{"formula": "triclinic WLiNa₃O₅", "sg": "P1̄, No. 2", "xc": "HSE06", "atomic volume [Å3/atom]": 12}